Simulation summary

compound; space group; system; functional; remark; result
Ta2Mo13; P-1; point defect Vac_{Mo}× (site 4 of 7), 30 atoms per supercell; PBEsol; -; density of states N(E) averaged over approximately EF ± 0.4 eV 0.628 states/eV per atom
BaSr2Cu; R3m; point defect Sr_{Ba}×, 28 atoms per supercell; SOGGA11; -; density of states N(E) averaged over approximately EF ± 0.4 eV 1.118 states/eV per atom
L12 AuCu3; -; point defect Lu_{Au}, substitution level 1/8; AM05; -; density of states N(E) averaged over approximately EF ± 0.4 eV 0.309 states/eV per atom
V3Ni4Si4; Immm; Ge substituting for Si (8-fold site), 1 in 12; HSE06; -; "density of states N(E) averaged over approximately EF ± 0.4 eV 0.266 states/eV per atom; spin polarisation near the Fermi level 2.10 %; maximum site-projected spin moment 2.060 μ_B"
Cu4BiP10; R3m; -; PBEsol; -; density of states N(E) averaged over approximately EF ± 0.4 eV 0.156 states/eV per atom
HfNb7Al2C6; P3m1; point defect Hg_{Al} (next to 6 Al and 6 Nb), 12.5% Hg doping; WC; -; density of states N(E) averaged over approximately EF ± 0.4 eV 0.234 states/eV per atom
Ru4NiAl4Ge; Cm; -; r2SCAN; -; "density of states N(E) averaged over approximately EF ± 0.4 eV 0.277 states/eV per atom; mixing energy relative to Ru4NiGe5 and Ru4NiAl5 in the C2/m structure -61.58 meV atom⁻¹"
Ti2CrTa3C6; P-1; -; HSE06; -; "density of states N(E) averaged over approximately EF ± 0.4 eV 0.195 states/eV per atom; spin polarisation near the Fermi level -7.08 %; maximum site-projected spin moment 2.404 μ_B"
orthorhombic SrCuO2; -; point defect Mn_{Cu}, substitution level 1/8; HSE06; -; "density of states N(E) averaged over approximately EF ± 0.4 eV 0.055 states/eV per atom; maximum site-projected spin moment 3.473 μ_B"
Sn3Si3C4Ge2; Cm; neutral Ge-on-Sn antisite (next to 4 C), 36-atom cell; r2SCAN; -; density of states N(E) averaged over approximately EF ± 0.4 eV 0.138 states/eV per atom
Ti2Ag; I4/mmm; -; HSE06; -; density of states N(E) averaged over approximately EF ± 0.4 eV 0.451 states/eV per atom
AuCuIn2Sn4; P3m1; neutral Sn-on-Cu antisite, 32-atom cell; r2SCAN+SOC; -; density of states N(E) averaged over approximately EF ± 0.4 eV 0.395 states/eV per atom
CaNb3O8; Cm; -; HSE06; -; density of states N(E) averaged over approximately EF ± 0.4 eV 0.206 states/eV per atom
CoCuIn; Cmcm; point defect Fe_{Co}, substitution level 1/8; HSE12s; -; "density of states N(E) averaged over approximately EF ± 0.4 eV 0.234 states/eV per atom; spin polarisation near the Fermi level -2.35 %; total spin magnetic moment of the cell 1.556 μ_B; maximum site-projected spin moment 3.506 μ_B"
C15 NbCr2; Fd-3m; Cd substituting for Nb, 1 in 8; r2SCAN; -; density of states N(E) averaged over approximately EF ± 0.4 eV 0.814 states/eV per atom
La3Cu2BiO8; P4mm; point defect Co_{Cu} (site 1 of 2), substitution level 1/4; LDA; -; "density of states N(E) averaged over approximately EF ± 0.4 eV 0.411 states/eV per atom; maximum site-projected spin moment 0.000 μ_B"
Sr2Ti2Bi2OF2; Fmmm; point defect Se_{Bi}, substitution level 1/8; r2SCAN+D3(BJ)+SOC; doubtful: the cells may differ in a second way, such as a distortion that only some of them made, so their differences needn't come from the stated change; density of states N(E) averaged over approximately EF ± 0.4 eV 0.296 states/eV per atom
Y3RhZn2; P4/mmm; point defect Pt_{Rh}, substitution level 1/4; LDA; -; density of states N(E) averaged over approximately EF ± 0.4 eV 0.717 states/eV per atom
Ta3B4; Immm; point defect Ga_{B} (9-fold site), substitution level 1/20; v2-sregTM; -; density of states N(E) averaged over approximately EF ± 0.4 eV 0.282 states/eV per atom
ordered Sn0.4375Si0.0625Ge0.5; Cm; point defect Vac_{Ge}× (site 8 of 8), 48 atoms per supercell; LDA; doubtful: a label or description may not fit the structure that was computed; density of states N(E) averaged over approximately EF ± 0.4 eV 0.169 states/eV per atom
Nb6PdGa; Pm-3; point defect Nb_{Ga}×, 32 atoms per supercell; PBEsol; -; density of states N(E) averaged over approximately EF ± 0.4 eV 1.116 states/eV per atom
LuCrO4; I41/amd; -; PBEsol; -; "density of states N(E) averaged over approximately EF ± 0.4 eV 0.406 states/eV per atom; spin polarisation near the Fermi level 92.98 %; maximum site-projected spin moment 0.786 μ_B"
AgMnSnSe4; Imma; Pb substituting for Ag, 1 in 4; r2SCAN; -; "density of states N(E) averaged over approximately EF ± 0.4 eV 0.273 states/eV per atom; spin polarisation near the Fermi level 55.39 %; total spin magnetic moment of the cell 16.86 μ_B; maximum site-projected spin moment 4.213 μ_B"
Ni6ZnAl8; R-3; neutral O interstitial, 60-atom cell; r2SCAN+rVV10; doubtful; density of states N(E) averaged over approximately EF ± 0.4 eV 0.315 states/eV per atom